At the r²SCAN+U level, SrMnO3 (P63mc) shows an average Bader charge of Sr of 1.67 e, an average Bader charge of Mn of 1.91 e and an average Bader charge of O of -1.19 e.
At the r²SCAN level, FeSbSe (P2_1/c) shows an average Bader charge of Fe of 0.25 e, an average Bader charge of Sb of 0.30 e and an average Bader charge of Se of -0.55 e.
According to r²SCAN, FrO8PtS2 (P-1) has an average Bader charge of Fr of 0.95 e, an average Bader charge of Pt of 1.32 e, an average Bader charge of S of 4.00 e and an average Bader charge of O of -1.28 e.
At the r²SCAN level, ordered Cs0.25Na0.75PaO3 (Im-3) shows an average Bader charge of Cs of 0.80 e, an average Bader charge of Na of 0.89 e, an average Bader charge of Pa of 2.96 e and an average Bader charge of O of -1.28 e.
According to r²SCAN, Ga2MgZr (P4/mmm) has an average Bader charge of Mg of 1.51 e, an average Bader charge of Zr of 0.95 e and an average Bader charge of Ga of -1.23 e.
At the r²SCAN level, Ni2SrZn (R3m) shows an average Bader charge of Sr of 1.34 e, an average Bader charge of Ni of -0.56 e and an average Bader charge of Zn of -0.22 e.
According to r²SCAN+rVV10, Ba2BiPd2 (Immm) has an average Bader charge of Ba of 1.20 e, an average Bader charge of Pd of -0.82 e and an average Bader charge of Bi of -0.75 e.
According to r²SCAN, CoCrN2 (I-42d) has an average Bader charge of Co of 1.09 e, an average Bader charge of Cr of 1.64 e and an average Bader charge of N of -1.36 e.
According to r²SCAN, RhSrTi (P4/nmm) has an average Bader charge of Sr of 1.21 e, an average Bader charge of Ti of 1.24 e and an average Bader charge of Rh of -2.45 e.
At the r²SCAN+rVV10 level, La3S6Sn (Cmc2_1) shows an average Bader charge of La of 1.94 e, an average Bader charge of Sn of 1.28 e and an average Bader charge of S of -1.18 e.
At the r²SCAN level, CuMgPd2 (I4/mmm) shows an average Bader charge of Mg of 1.60 e, an average Bader charge of Pd of -0.84 e and an average Bader charge of Cu of 0.08 e.
According to r²SCAN+rVV10, BiIMgSr (R-3m) has an average Bader charge of Sr of 1.49 e, an average Bader charge of Mg of 1.52 e, an average Bader charge of Bi of -2.23 e and an average Bader charge of I of -0.78 e.
According to r²SCAN, ordered Mg0.25Zn0.75WO4 (P2) has an average Bader charge of Mg of 1.78 e, an average Bader charge of Zn of 1.46 e, an average Bader charge of W of 3.12 e and an average Bader charge of O of -1.16 e.
At the r²SCAN level, SmRh2Si2 (I4/mmm) shows an average Bader charge of Sm of 1.62 e, an average Bader charge of Rh of -1.01 e and an average Bader charge of Si of 0.20 e.
At the r²SCAN level, FePtTi2 (P4/mmm) shows an average Bader charge of Ti of 1.35 e, an average Bader charge of Fe of -1.13 e and an average Bader charge of Pt of -1.57 e.
According to r²SCAN+rVV10, CuNiS4 (C2/c) has an average Bader charge of Cu of 0.65 e, an average Bader charge of Ni of 0.62 e and an average Bader charge of S of -0.32 e.
According to r²SCAN+rVV10, BGaRb2S4 (Fddd) has an average Bader charge of Rb of 0.84 e, an average Bader charge of Ga of 1.29 e, an average Bader charge of B of 1.55 e and an average Bader charge of S of -1.13 e.
According to r²SCAN, Mn2Ni4Zr3 (P-1) has an average Bader charge of Zr of 1.32 e, an average Bader charge of Mn of -0.16 e and an average Bader charge of Ni of -0.91 e.
According to r²SCAN, S4ScY3 (Cmmm) has an average Bader charge of Y of 1.73 e, an average Bader charge of Sc of 1.61 e and an average Bader charge of S of -1.70 e.
According to r²SCAN, Pd5Pt2V (Pbam) has an average Bader charge of V of 1.39 e, an average Bader charge of Pd of -0.09 e and an average Bader charge of Pt of -0.47 e.
At the r²SCAN+rVV10 level, InP2S7Tl2 (C2/m) shows an average Bader charge of Tl of 0.69 e, an average Bader charge of In of 1.44 e, an average Bader charge of P of 1.46 e and an average Bader charge of S of -0.82 e.
At the r²SCAN level, O6SbSr2Zn (R-3) shows an average Bader charge of Sr of 1.64 e, an average Bader charge of Zn of 1.48 e, an average Bader charge of Sb of 3.03 e and an average Bader charge of O of -1.30 e.
At the r²SCAN+rVV10 level, Na2TlAsCl6 (R3) shows an average Bader charge of Na of 0.88 e, an average Bader charge of Tl of 0.76 e, an average Bader charge of As of 1.37 e and an average Bader charge of Cl of -0.65 e.
At the r²SCAN level, Ce3ScHf2P6 (C2/m) shows an average Bader charge of Ce of 1.58 e, an average Bader charge of Sc of 1.69 e, an average Bader charge of Hf of 1.90 e and an average Bader charge of P of -1.70 e.
At the r²SCAN level, Mg3Ni2Sn3 (Cmcm) shows an average Bader charge of Mg of 1.56 e, an average Bader charge of Ni of -1.06 e and an average Bader charge of Sn of -0.85 e.
According to r²SCAN, Ag4InMg3 (R-3m) has an average Bader charge of Mg of 1.56 e, an average Bader charge of Ag of -1.19 e and an average Bader charge of In of 0.06 e.
At the r²SCAN level, Al3RuSc3Si2 (P-62m) shows an average Bader charge of Sc of 1.54 e, an average Bader charge of Ru of -3.98 e, an average Bader charge of Al of 1.45 e and an average Bader charge of Si of -2.49 e.
According to r²SCAN+U, AsKO5Pu (C2/c) has an average Bader charge of K of 0.87 e, an average Bader charge of Pu of 2.52 e, an average Bader charge of As of 2.83 e and an average Bader charge of O of -1.25 e.
According to r²SCAN+U, Bi2CoO6 (P4_2/mnm) has an average Bader charge of Bi of 2.60 e, an average Bader charge of Co of 1.52 e and an average Bader charge of O of -1.12 e.
According to r²SCAN, NbVZn4 (F-43m) has an average Bader charge of Nb of 0.68 e, an average Bader charge of V of 0.75 e and an average Bader charge of Zn of -0.36 e.
According to r²SCAN+rVV10, BiNp2S6Tl3 (C2/m) has an average Bader charge of Tl of 0.60 e, an average Bader charge of Bi of 1.35 e, an average Bader charge of Np of 1.87 e and an average Bader charge of S of -1.15 e.
At the r²SCAN level, Al2MgSrZn (Imm2) shows an average Bader charge of Sr of 1.33 e, an average Bader charge of Mg of 1.40 e, an average Bader charge of Zn of -1.54 e and an average Bader charge of Al of -0.60 e.